Simulation summary

| Compound | Case | Method | Remark | Reaction enthalpy at 298 K [kJ/mol] |
|---|---|---|---|---|
| homogeneous gas reaction in which TiF4 and SiCl(CH3)3 swap ligands to yield TiClF3 and SiF(CH3)3 | - | CCSD(T)//ωB97X-D3(BJ) | not checked against measurements | -18.1 |
| gas-phase protolysis Cu(hfac)(cod) + HI → Cu(cod)I + Hhfac | Hhfac: hexafluoroacetylacetone (enol), cod: 1,5-cyclooctadiene, hfac: hexafluoroacetylacetonate | PW6B95-D3(BJ)//ωB97X-D3(BJ) | the same calculation in ωB97M-V missed its lab check on transition metals' reaction enthalpies | -13.2 |